DFT results

1. low-temperature La₂WO₆, tungsten-site cobalt (Co_W), Wyckoff site 4a, x = 0.05, y = 0.73, z = 0.82: r2SCAN with HSE06 band edges (remark: further charges may be stable) zero-phonon line for electron capture in charge state -1 2.69 eV, relaxation energy E_rel (electron capture, initial charge -1) 0.77 eV, average phonon energy for electron capture in charge state -1 65 meV, lower bound on the Huang–Rhys factor S for electron capture in charge state -1 11.8, classical barrier for electron capture by multiphonon emission at a center of charge -1 1.20 eV, free-to-bound emission peak (radiative electron capture, initial q = -1) 1.92 eV
2. F1 Hf1 K1 S2 (space group P2₁/m), hafnium-site vanadium: r2SCAN with HSE06 band edges (-/2-) CTL below the CBM 0.08 eV
3. LaNi2Ir (space group R3m): r2SCAN modulus of the iridium nuclear quadrupole coupling e²Qq/h 605 MHz, highest-frequency Ir NQR line 303 MHz
4. In1 Ir2 Zr1 (space group I4/mmm), Ir-193 Mossbauer data: r2SCAN quadrupolar splitting for Ir 1.19 mm/s, Vzz at the Ir nucleus 7.72 ×10²¹ V/m², quadrupole asymmetry parameter for iridium 0.00
5. F11 Os2 Sr1 (space group I4/mcm): r2SCAN Vzz at the Os nucleus -17.7 ×10²¹ V/m², quadrupole asymmetry parameter for osmium 0.96
6. rhombohedral perovskite BiAlO₃: r2SCAN mean αL (1000 K) 9.2 ×10⁻⁶ K⁻¹, mean αL (1300 K) 9.3 ×10⁻⁶ K⁻¹
7. O12 Ru2 Y5 (space group C2/m): r2SCAN largest on-site spin moment (sphere-integrated) 1.34 Bohr magnetons
8. TiN(001) on MgAl2O4(001) (spinel structure): r2SCAN+rVV10 (remark: this method failed a lab check: a work of adhesion's change between two substrates) contact angle 55 °
9. Au4 Ca3 Y1 (space group Im-3m), Au-197 Mossbauer data: r2SCAN quadrupolar splitting for Au -0.74 mm/s, Vzz at the Au nucleus -6.95 ×10²¹ V/m², quadrupole asymmetry parameter for gold 0.00
10. Au1 Ba1 Sb2 (space group Cmcm), Au-197 Mossbauer data: r2SCAN+rVV10 quadrupolar splitting for Au 0.69 mm/s, Vzz at the Au nucleus 6.50 ×10²¹ V/m², quadrupole asymmetry parameter for gold 0.17
11. PbBi₂Te₄/SnS₂ vdW heterojunction: HSE06 with a spin-orbit shift computed Eg(SnS₂) 2.457 eV, computed Eg(PbBi₂Te₄) 0.449 eV
12. Fe1 O3 Sr1 (space group C222₁): r2SCAN + SOC orbital magnetic moment of iron with spins along the b axis 0.011 Bohr magnetons, μ_orb of Fe (spins ∥ c) 0.012 Bohr magnetons